First-principles data

dissociative electron ionisation of an isolated IrOF molecule giving neutral IrF, O⁺ and 2 outgoing electrons was studied in PBE0-D3(BJ)//ωB97X-D3(BJ) (remark: not checked against measurements; includes a large, rough spin-orbit shift), where its thermochemical threshold at 0 K equals 19.46 eV. Scandium on the ruthenium sublattice at the γus configuration for (10-10) slip by 1/3[-12-10] in ruthenium (Ru) [P63/mmc] was studied in r²SCAN (remark: not checked against measurements; the reference site may not be converged), where its segregation energy at the site closest to the fault plane (negative = bound) equals -0.877 eV. Within r2SCAN-D4/SMD//B3LYP-D4 with no outer waters, the aqueous conversion of [Fe(NO2)(H2O)5]²⁺ (pentagonal bipyramidal, sextet, ligand bound by 2 O) to [Fe(NO2)(H2O)5]²⁺ (octahedral, sextet, ligand bound by 1 N) (ligand, in any protonation state: nitrite) (remark: not checked against measurements) is found to have a standard Gibbs energy change (ΔG°, 25 °C) of 10.9 kJ/mol. a pseudomorphically strained Co thin film on an adsorbate-free W-terminated WC(0001) substrate was studied in PBEsol (remark: the same calculation in r2SCAN+rVV10 missed its lab check on wetting), where its differential formation energy per atom of monolayer 1, unstrained bulk metal reference (wetting if negative) equals 0.10 eV, its layer-resolved formation energy per atom, ML 2, relative to unstrained bulk metal equals 0.54 eV, its layer-resolved formation energy per atom, ML 3, relative to unstrained bulk metal equals 0.50 eV, its formation energy of the first monolayer per unit area, from the bulk metal and the bare substrate equals 0.21 J m⁻² and its first-layer binding energy per atom with respect to isolated gas-phase atoms (positive if bound) equals 5.72 eV. Within RPBE, S at the Σ17 (410)[001] symmetric tilt grain boundary in fcc Cu (1.26 at/nm² of solute) (remark: the same calculation in r2SCAN missed its lab check) is found to have a segregation energy at the most favorable segregation site, referenced to the lowest-energy bulk Cu site (negative means segregation is favorable) of -0.86 eV. the loss of one H atom from adsorbed CH3CH(CH3)NC(CH3)O to the Co(0001) surface, leaving CH3CH(CH2)NC(CH3)O* and H* was studied in rev-vdW-DF2 (remark: this method missed its lab check), where its forward barrier Ea,fwd, referenced to the adsorbed reactant equals 0.76 eV. Within HSE06, an O vacancy in an orthorhombic-phase Hf0.5Zr0.5O2 stack with TiN(111) top and bottom electrodes and an additional 5.6 O atoms/nm² (8.9 Å from the surface atomic plane of the electrode at interface 1, on an orthorhombic Hf0.5Zr0.5O2 site coordinated to 2 Hf and 2 Zr, areal concentration 6.3×10¹³ cm⁻²) (remark: one site in one model; includes a false magnetism of the electrode; not checked against measurements) is found to have an E_form (EF = electrode Fermi level, μ referenced to molecular O2) of 6.13 eV, a scavenging energy for moving this site's O to an interstitial site inside the electrode (negative = favourable) of 7.21 eV, an energy change on transferring O from this site to a pre-existing N vacancy in the gate metal (negative if favorable) of 1.68 eV and an O transfer energy from this site to the nearer interface (negative = favourable) of 1.74 eV. Within one-shot HSE06 on r2SCAN+rVV10 orbitals and geometries, a free-standing (112) film of 8 cation layers cut from tetragonal (P42/nmc) HfO2 (indexed on a 3.6 × 3.6 × 5.2 Å cell, with 3 HCl taken up on each face per 36 Å² cell) (remark: this method missed its lab check; it may have no barrier to the lower form; sensitive to the arrangement of H; only metastable; the k-mesh can miss a band edge) is found to have an ionisation potential from the bulk valence band maximum averaged over the two faces of 9.82 eV. A C atom (in C12H33HfN4; bonded to 2 H, N and C; C-N 1.45 Å, C-C 1.53 Å; one of 3 alike) of reacted Hf(NEtMe)4 (turned into C12H33HfN4 (with H from the slab, on O)) on (0001) surface of α-quartz (SiO2) with 9.7 geminal silanol groups per nm² (surface coverage 0.70 nm⁻²) was studied in HSE06 ΔSCF on r2SCAN+rVV10 geometries (remark: not checked against measurements; other products may be lower), where its C 1s binding energy shift relative to C bonded to 2 H, N and C in gas-phase Hf(NEtMe)4 equals -0.19 eV. Within r2SCAN-D4//PBE0-D3(BJ), the gas-phase reaction OsO3 → OsO2 + O (remark: not checked against measurements) is found to have a DH_298 (bond dissociation enthalpy) of 613.4 kJ/mol. CH2CCH adspecies on the Si-terminated (011) surface of IrSi (cell axes b < a < c) was studied in rev-vdW-DF2 (remark: this method missed its lab check), where its formation energy relative to CH4(g) and H2(g) equals 3.47 eV. a perovskite SrTiO3/SrZrO3 (111) superlattice (repeat unit of 1 + 1 cation layers, cell fully relaxed in P21/c, pseudocubic a, b, c from shortest to longest) was studied in PBEsol (remark: the same calculation in r2SCAN+rVV10 missed its lab check; omits the quantum motion that keeps real SrTiO3 non-polar), where its soft TO mode frequency for E ∥ a equals 126 cm^-1, its frequency of the soft mode polarized along b equals 106 cm^-1, its soft-mode frequency along the c axis equals 106 cm^-1, its relative contribution of the soft mode to the lattice dielectric constant along a equals 0.43, its b-axis soft-mode contribution normalized to the b-axis ionic dielectric constant equals 0.12 and its soft-mode fraction of the ionic dielectric constant along c equals 0.12.